Simulation summary

compound & system & method & remark & result \\
\hline
Al$_2$O$_3$/GaN(0001) & N dangling bond (backed by three Ga) with O in place of the N (charge 0; 1.2 Å into the GaN from the interface at the N face (000-1) of GaN; nearest its centre are O at 0.0 Å, Ga at 1.9 Å and Ga at 1.9 Å) in a stack & PBEsol on HSE06 geometries & atoms' shifts narrowly missed their lab check; one small model of the interface; the glass has partly ordered & initial-state O 1s binding-energy shift caused by the defect (one atom 3.7 Å from the defect's centre) -0.08 eV \\
amorphous InGaZnO$_4$ capped with amorphous Al$_2$O$_3$ & O vacancy with added F (charge +1; 6.3 Å into the amorphous InGaZnO4 from the interface; nearest its centre are F at 0.0 Å, Ga at 2.0 Å and Zn at 2.2 Å) in a stack & PBEsol on HSE06 geometries & atoms' shifts narrowly missed their lab check; one small model of the interface & initial-state O 1s binding-energy shift caused by the defect (mean over 2 atoms 2.8 Å from the defect's centre) 0.35 eV; initial-state O 1s binding-energy shift caused by the defect (one atom 2.9 Å from the defect's centre) 0.26 eV; initial-state O 1s binding-energy shift caused by the defect (one atom 3.0 Å from the defect's centre) 0.31 eV; initial-state O 1s binding-energy shift caused by the defect (one atom 3.1 Å from the defect's centre, the 3rd highest in value of 3 sorts there) 0.16 eV; initial-state O 1s binding-energy shift caused by the defect (one atom 3.1 Å from the defect's centre, the 2nd highest in value of 3 sorts there) 0.33 eV; initial-state O 1s binding-energy shift caused by the defect (one atom 3.1 Å from the defect's centre, the highest in value of 3 sorts there) 0.46 eV \\
amorphous HfO2 on amorphous InGaZnO4 & interstitial O (charge -2; 5.8 Å into the amorphous HfO2 from the interface; nearest its centre are O at 0.0 Å, Hf at 2.0 Å and Hf at 2.0 Å) in a stack & PBEsol on HSE06 geometries & atoms' shifts narrowly missed their lab check; one small model of the interface; includes a wider rearrangement of the stack; atoms move off their sites & initial-state O 1s binding-energy shift caused by the defect (one atom 2.7 Å from the defect's centre) -0.04 eV; initial-state O 1s binding-energy shift caused by the defect (one atom 2.9 Å from the defect's centre) -0.51 eV; initial-state O 1s binding-energy shift caused by the defect (one atom 3.0 Å from the defect's centre) 0.92 eV; initial-state O 1s binding-energy shift caused by the defect (one atom 3.1 Å from the defect's centre) -0.15 eV; initial-state O 1s binding-energy shift caused by the defect (one atom 3.3 Å from the defect's centre, the lower in value of 2 sorts there) -0.79 eV; initial-state O 1s binding-energy shift caused by the defect (one atom 3.3 Å from the defect's centre, the higher in value of 2 sorts there) -0.07 eV \\
SiO$_2$ on the Si$_3$N$_4$ substrate & O vacancy (charge -2; 0.4 Å into the amorphous SiO2 from the interface; nearest its centre are Si at 1.3 Å, Si at 1.4 Å and O at 2.2 Å) in a stack & PBEsol on HSE06 geometries & atoms' shifts narrowly missed their lab check; one small model of the interface; the carrier is trapped on other atoms nearby & initial-state O 1s binding-energy shift caused by the defect (one atom 2.7 Å from the defect's centre) -1.19 eV; initial-state N 1s binding-energy shift caused by the defect (one atom 2.8 Å from the defect's centre) -2.31 eV; initial-state O 1s binding-energy shift caused by the defect (one atom 2.9 Å from the defect's centre) -0.74 eV; initial-state Si 2p binding-energy shift caused by the defect (one atom 3.1 Å from the defect's centre) -2.92 eV; initial-state Si 2p binding-energy shift caused by the defect (one atom 3.4 Å from the defect's centre) -0.91 eV; initial-state Si 2p binding-energy shift caused by the defect (one atom 3.6 Å from the defect's centre) -1.16 eV \\
amorphous Al$_2$O$_3$ capped with amorphous HfO$_2$ & O vacancy (charge +2; 0.1 Å into the amorphous Al2O3 from the interface; nearest its centre are O at 2.1 Å, Al at 2.1 Å and O at 2.4 Å) in a stack & PBEsol on HSE06 geometries & atoms' shifts narrowly missed their lab check; one small model of the interface; includes a wider rearrangement of the stack; atoms move off their sites; a lower structure may be missing & initial-state O 1s binding-energy shift caused by the defect (one atom 2.1 Å from the defect's centre) 0.74 eV; initial-state Al 2p binding-energy shift caused by the defect (one atom 2.1 Å from the defect's centre) 0.23 eV; initial-state O 1s binding-energy shift caused by the defect (one atom 2.4 Å from the defect's centre) 0.57 eV; initial-state Hf 4f binding-energy shift caused by the defect (one atom 2.4 Å from the defect's centre) 0.32 eV; initial-state O 1s binding-energy shift caused by the defect (one atom 2.5 Å from the defect's centre) 0.45 eV; initial-state O 1s binding-energy shift caused by the defect (one atom 2.7 Å from the defect's centre, the lower in value of 2 sorts there) 0.47 eV \\
Ti$_3$AlC(001)/amorphous HfO$_2$/Ti$_3$AlC(001) & F on O's site (1.8 Å into the amorphous HfO2 from the electrode's outer plane; nearest its centre are F at 0.0 Å, Al at 1.9 Å and Hf at 2.3 Å) in a stack & PBEsol on r2SCAN geometries & atoms' shifts narrowly missed their lab check; one small model of the interface; the stack's own moments are left out & initial-state O 1s binding-energy shift caused by the defect (one atom 3.2 Å from the defect's centre, the lower in value of 2 sorts there) 0.06 eV; initial-state O 1s binding-energy shift caused by the defect (one atom 3.2 Å from the defect's centre, the higher in value of 2 sorts there) 0.21 eV; initial-state Ti 2p binding-energy shift caused by the defect (one atom 3.2 Å from the defect's centre) -0.15 eV; initial-state O 1s binding-energy shift caused by the defect (one atom 3.3 Å from the defect's centre) 0.01 eV; initial-state O 1s binding-energy shift caused by the defect (one atom 3.4 Å from the defect's centre) 0.03 eV; initial-state Ti 2p binding-energy shift caused by the defect (one atom 3.5 Å from the defect's centre) 0.03 eV \\
HfO$_2$ (monoclinic, (010) orientation) between TiN(001) electrode layers & O vacancy (4.4 Å into the monoclinic HfO2(010) from the electrode's outer plane; nearest its centre are Hf at 2.1 Å, Hf at 2.1 Å and Hf at 2.1 Å) in a stack & PBEsol on r2SCAN geometries & atoms' shifts narrowly missed their lab check; one small model of the interface; the stack has a lower, rebuilt form & initial-state O 1s binding-energy shift caused by the defect (one atom 2.5 Å from the defect's centre, the lower in value of 2 sorts there) 0.10 eV; initial-state O 1s binding-energy shift caused by the defect (one atom 2.5 Å from the defect's centre, the higher in value of 2 sorts there) 0.24 eV; initial-state O 1s binding-energy shift caused by the defect (mean over 2 atoms 2.7 Å from the defect's centre) 0.08 eV; initial-state O 1s binding-energy shift caused by the defect (one atom 3.1 Å from the defect's centre) -0.05 eV; initial-state O 1s binding-energy shift caused by the defect (one atom 3.4 Å from the defect's centre) -0.05 eV; initial-state O 1s binding-energy shift caused by the defect (mean over 2 atoms 3.5 Å from the defect's centre) -0.01 eV \\
amorphous InGaZnO$_4$ capped with amorphous SiO$_2$ & W on Ga's site with added H (charge +3; spin moment 1 μB; 6.8 Å into the amorphous InGaZnO4 from the interface; nearest its centre are O at 1.1 Å, H at 1.5 Å and W at 1.5 Å) in a stack & PBEsol on HSE06 geometries & atoms' shifts narrowly missed their lab check; one small model of the interface; includes a wider rearrangement of the stack; an unsure alignment & initial-state O 1s binding-energy shift caused by the defect (one atom 1.1 Å from the defect's centre) 1.70 eV; initial-state O 1s binding-energy shift caused by the defect (one atom 1.8 Å from the defect's centre) 1.64 eV; initial-state O 1s binding-energy shift caused by the defect (one atom 2.3 Å from the defect's centre, the lower in value of 2 sorts there) 1.02 eV; initial-state O 1s binding-energy shift caused by the defect (one atom 2.3 Å from the defect's centre, the higher in value of 2 sorts there) 1.72 eV; initial-state O 1s binding-energy shift caused by the defect (one atom 2.6 Å from the defect's centre) 0.60 eV; initial-state In 3d binding-energy shift caused by the defect (one atom 2.7 Å from the defect's centre) 0.81 eV \\
GaN capped with SiO$_2$ on its polar surfaces & Ga dangling bond (backed by three N) with added F (charge 0; at the interface at the Ga face (0001) of GaN; nearest its centre are F at 0.9 Å, Ga at 0.9 Å and N at 2.3 Å) in a stack & PBEsol on HSE06 geometries & atoms' shifts narrowly missed their lab check; one small model of the interface & initial-state O 1s binding-energy shift caused by the defect (one atom 3.1 Å from the defect's centre, the higher in value of 2 sorts there) -0.07 eV; initial-state Ga 2p binding-energy shift caused by the defect (mean over 2 atoms 3.2 Å from the defect's centre) 0.03 eV; initial-state Ga 2p binding-energy shift caused by the defect (one atom 3.3 Å from the defect's centre) 0.01 eV; initial-state O 1s binding-energy shift caused by the defect (one atom 3.4 Å from the defect's centre) -0.17 eV; initial-state Si 2p binding-energy shift caused by the defect (one atom 3.5 Å from the defect's centre) -0.12 eV; initial-state Ga 2p binding-energy shift caused by the defect (one atom 3.8 Å from the defect's centre) 0.07 eV \\
Si4O5N2 on Si(001) & O vacancy with added F (charge +1; 0.3 Å into the amorphous Si4O5N2 from the interface; nearest its centre are F at 0.1 Å, Si at 1.7 Å and Si at 2.0 Å) in a stack & PBEsol on HSE06 geometries & atoms' shifts narrowly missed their lab check; one small model of the interface & initial-state O 1s binding-energy shift caused by the defect (one atom 3.2 Å from the defect's centre) 0.40 eV; initial-state Si 2p binding-energy shift caused by the defect (one atom 3.4 Å from the defect's centre) 0.53 eV; initial-state Si 2p binding-energy shift caused by the defect (one atom 3.5 Å from the defect's centre) 0.52 eV; initial-state O 1s binding-energy shift caused by the defect (one atom 3.8 Å from the defect's centre) 0.41 eV; initial-state Si 2p binding-energy shift caused by the defect (mean over 2 atoms 3.8 Å from the defect's centre, the lower in value of 2 sorts there) 0.35 eV; initial-state Si 2p binding-energy shift caused by the defect (mean over 2 atoms 3.8 Å from the defect's centre, the higher in value of 2 sorts there) 0.45 eV \\